* Zr2Nb2CN in P4mm: BEEF-vdW density of electronic states g(E) within roughly 0.4 eV on either side of the Fermi level 0.735 states/eV per atom
* hexagonal Sn2Pt4YCa in P-6m2: HSE06 density of electronic states g(E) within roughly 0.4 eV on either side of the Fermi level 0.418 states/eV per atom
* cubic CuMoZr2 in Fm-3m, neutral hydrogen interstitial (H_i), supercell of 32 atoms: HSEsol density of electronic states g(E) within roughly 0.4 eV on either side of the Fermi level 0.573 states/eV per atom
* Ca2Ni4InSi3 in P-4m2, neutral Si vacancy (4-fold site), 30-atom cell: AM05 density of electronic states g(E) within roughly 0.4 eV on either side of the Fermi level 0.588 states/eV per atom
* monoclinic Pt4Cd4SiGe3 in Pm: OFR2 density of electronic states g(E) within roughly 0.4 eV on either side of the Fermi level 0.327 states/eV per atom
* rock-salt TiN in Fm-3m, Ni substituting for Ti, 1 in 16: HSE06 density of electronic states g(E) within roughly 0.4 eV on either side of the Fermi level 0.297 states/eV per atom, near-EF spin polarization 0.24 %, total spin magnetic moment of the cell 1.948 μB, maximum site-projected spin moment 1.629 μB
* cubic AgKFr2F6 in Fm-3m, neutral fluorine vacancy defect (Vac_F), supercell of 30 atoms: SG4 density of electronic states g(E) within roughly 0.4 eV on either side of the Fermi level 0.455 states/eV per atom
* orthorhombic Bi2GaZr3Ta2Hf in Amm2: AM05 density of electronic states g(E) within roughly 0.4 eV on either side of the Fermi level 0.688 states/eV per atom
* UPTe in I4/mmm, neutral P-on-Te antisite, 30-atom cell: PBEsol+SOC (remark: doubtful) density of electronic states g(E) within roughly 0.4 eV on either side of the Fermi level 1.634 states/eV per atom, total spin magnetic moment of the cell 9.4 μB, maximum site-projected spin moment 0.987 μB, maximum absolute site-resolved orbital moment m_orb 1.486 μB
* rhombohedral Sc3Y3MgSe8 in R-3m, neutral selenium vacancy defect (Vac_Se) (6-fold site), supercell of 30 atoms: PBEsol density of electronic states g(E) within roughly 0.4 eV on either side of the Fermi level 0.324 states/eV per atom
* monoclinic GaAu6Mg5 in C2/m: PBEsol+SOC (remark: doubtful) density of electronic states g(E) within roughly 0.4 eV on either side of the Fermi level 0.316 states/eV per atom
* SrMg2PtSi in I4mm, Ag substituting for Pt, 1 in 5: r2SCAN density of electronic states g(E) within roughly 0.4 eV on either side of the Fermi level 0.381 states/eV per atom
* LaYPS in R3m, neutral S vacancy, 52-atom cell: OFR2 density of electronic states g(E) within roughly 0.4 eV on either side of the Fermi level 0.367 states/eV per atom
* trigonal MoTiSeTe3 in P3m1, neutral titanium vacancy defect (Vac_Ti) (site 2 of 2), supercell of 36 atoms: rev-vdW-DF2 density of electronic states g(E) within roughly 0.4 eV on either side of the Fermi level 0.513 states/eV per atom
* trigonal Sc10Ge3Te3 in P31m, germanium-site arsenic (As_Ge), site fraction 1/9: PBEsol density of electronic states g(E) within roughly 0.4 eV on either side of the Fermi level 0.789 states/eV per atom
* tetragonal Zn5Pd4Zr in P4/mmm: PBEsol density of electronic states g(E) within roughly 0.4 eV on either side of the Fermi level 0.430 states/eV per atom
* orthorhombic FeLaO3 in Pnma, oxygen-site nitrogen (N_O) (5-fold site), site fraction 1/24: PBEsol density of electronic states g(E) within roughly 0.4 eV on either side of the Fermi level 0.518 states/eV per atom, near-EF spin polarization -59.75 %, total spin magnetic moment of the cell 22.74 μB, maximum site-projected spin moment 2.491 μB
* tetragonal GaIr2Ti in I4/mmm: r2SCAN density of electronic states g(E) within roughly 0.4 eV on either side of the Fermi level 0.244 states/eV per atom
* monoclinic Sn4Zn2HgCdSb8 in C2: SOGGA density of electronic states g(E) within roughly 0.4 eV on either side of the Fermi level 0.194 states/eV per atom
* VRhSb in F-43m, neutral V vacancy, 24-atom cell: r2SCAN+rVV10 (remark: doubtful) density of electronic states g(E) within roughly 0.4 eV on either side of the Fermi level 0.528 states/eV per atom, near-EF spin polarization 64.00 %, total spin magnetic moment of the cell 2.998 μB, maximum site-projected spin moment 1.047 μB
* hexagonal InV3C2 in P63/mmc: r2SCAN+SOC density of electronic states g(E) within roughly 0.4 eV on either side of the Fermi level 0.610 states/eV per atom
* monoclinic Sn2InPd2RhY3 in Cm, neutral palladium self-interstitial (Pd_i), supercell of 27 atoms: PBEsol density of electronic states g(E) within roughly 0.4 eV on either side of the Fermi level 0.495 states/eV per atom
* tetragonal Al8Ge in I4/mmm, neutral germanium antisite on the aluminum site (Ge_Al) (next to 11 Al and 1 Ge), supercell of 27 atoms: PBEsol (remark: doubtful) density of electronic states g(E) within roughly 0.4 eV on either side of the Fermi level 0.436 states/eV per atom
* HfTa3C4 in Cmmm, neutral Ta-on-Hf antisite, 32-atom cell: r2SCAN density of electronic states g(E) within roughly 0.4 eV on either side of the Fermi level 0.289 states/eV per atom